{"formula": "beta-Si3N4", "sg": "P63/m", "case": "C on Si's site next to interstitial O, charge -2, C1 symmetry", "xc": "r²SCAN", "remark": "further local modes may be missing", "O-C bond distance at the defect site [Å]": 1.219, "total spin moment m_spin [μ_B]": 0}
{"formula": "disordered RuO₂/Ru(0001) with 3.8 OH nm⁻², a stand-in for ruthenium's native oxide", "case": "reaction Ru(tmm)(CO)3 → Ru(tmm)(CO)2* + CO* (and then CO leaves to the gas; Ru(tmm)(CO)3 = tricarbonyl(trimethylenemethane)ruthenium), 1.57 nm² slab cell, gas phase at 10 Pa", "xc": "transition-state theory on optB88-vdW//r2SCAN+rVV10", "remark": "r2SCAN+rVV10 missed its lab check on sticking probabilities; an upper limit; includes a change of the surface's moments; its electronic state is in doubt; one patch of a glass that a learned potential made; the adsorbed molecule has a nearly broken bond", "lg(r_net / s⁻¹) per site, competing pathways excluded, T = 150 °C": -5.6, "lg(r_net / s⁻¹) per site, competing pathways excluded, T = 250 °C": -4.5, "lg(r_net / s⁻¹) per site, competing pathways excluded, T = 350 °C": -3.9, "lg(r_net / s⁻¹) per site, competing pathways excluded, T = 450 °C": -3.5}
{"formula": "the gas-phase reaction MnCl → Mn + Cl", "xc": "ωB97M-V//PBE0-D3(BJ)", "ΔH_diss(298 K) of the bond [kJ/mol]": 327.8, "ΔrG (298 K, 1 bar) [kJ/mol]": 302, "ΔrG (500 K, 1 bar) [kJ/mol]": 285, "ΔrG (700 K, 1 bar) [kJ/mol]": 267}
{"formula": "OH-terminated α-cristobalite SiO₂(101), 4.9 single SiOH/nm²", "case": "reaction O-Hf(C5H5)(NMe2)2* → O-Hf(C5H5)(NMeCH2)* + HNMe2 (hydrogen transfer between ligands; following O-H* + HfCp(NMe2)3 → O-Hf(C5H5)(NMe2)2* + HNMe2; the grafted Hf is bonded to one O of the surface), 1.63 nm² simulation cell", "xc": "HSE06-D3(BJ)//r2SCAN+rVV10", "remark": "not checked against measurements", "forward reaction barrier, Ea,fwd [eV]": 1.53, "activation energy of the reverse reaction starting from the adsorbed products [eV]": 0.84}
{"formula": "Cl atom adsorbed on bare NiAl(110)", "case": "1.08 adsorbates per nm²", "xc": "rev-vdW-DF2", "remark": "the same calculation in r2SCAN+rVV10 missed its lab check", "Ead (negative values indicate attraction to the surface) [eV]": -3.32, "adsorption energy referenced to half a gas-phase Cl₂ molecule [eV]": -1.91}
{"formula": "atomic N adsorbed on chlorinated rutile TiO2(110), with 2.6 terminal Cl and 2.6 bridging Cl per nm²", "case": "0.87 adsorbates per nm²", "xc": "r2SCAN+rVV10", "remark": "at best metastable, as a reacted form is lower in r2SCAN+rVV10; a bond of the surface opens", "surface distortion energy [eV]": 4.75, "adsorbate-surface interaction energy E_int at the adsorbed geometry [eV]": -6.14, "nonlocal correlation contribution to the adsorption energy (dispersion) [eV]": -0.11, "ΔZPVE upon adsorption [eV]": 0.13, "harmonic wavenumber of the highest-frequency adsorbate mode [cm^-1]": 1575}
{"formula": "the gas-phase reaction BaEt2 → BaEt + Et", "xc": "r2SCAN-D4//PBE0-D3(BJ)", "remark": "not checked against measurements", "ΔH_diss(298 K) of the bond [kJ/mol]": 166.9}
{"formula": "F at an interstitial site in amorphous In-Ga oxide (In:Ga = 1:1 at. ratio)", "case": "fluoride when the charge is -1, with F bonds of 2.17 Å to In, 2.24 Å to Ga and 2.62 Å to a second In, Fermi level at the CB minimum, μ_F taken from ½F₂", "xc": "r²SCAN", "remark": "a learned potential made the glass; not checked against measurements; one site in one model; includes a lasting rearrangement of the glass", "formation energy in charge state -1 [eV]": -2.95}